DFT results

Calculations on TiCoNiSi6 (P3m1) (+1% uniaxial strain along [11-20]) with DFT-PBE yield a unit cell dimension a of 3.686 angstrom, a c of 10.84 angstrom, a D_calc of 4.315 g/cm^3, a mean nearest-neighbour distance of 2.335 angstrom, a shortest Ti nearest-neighbour distance of 2.611 angstrom and a longest Ti bond length in the first coordination shell of 2.844 angstrom.